a freestanding HfO₂ membrane with (011) faces and 12 cation layers, derived from the polar oIII polymorph (Pca2_1) (c-axis polarization, per 37 Å² cell: 1 extra F⁻ on the positive side, 1 F in place of O on the negative side) was studied in r²SCAN+rVV10 (remark: not checked against measurements; the bare film is only metastable), where its ΔE_rxn per surface charge pair for bare slab + HF → modified slab + H₂O equals -4.865 eV and its Δ(E_vac − E_VBM) relative to the bare film (bulk VBM, mean of the two faces) equals 1.25 eV.
Within r²SCAN+rVV10, a freestanding Hf₀.₅Zr₀.₅O₂ membrane with (100) faces and 6 cation layers, derived from the polar oIII polymorph (Pca2_1) (polarization along the c axis, alternating Hf/Zr layers, coverage of 1 H₂O per 26 Å² on each surface) (remark: this method missed its lab check; the bare film is only metastable) is found to have a reaction energy per H₂O taken up by the bare film (negative if exothermic) of -2.094 eV.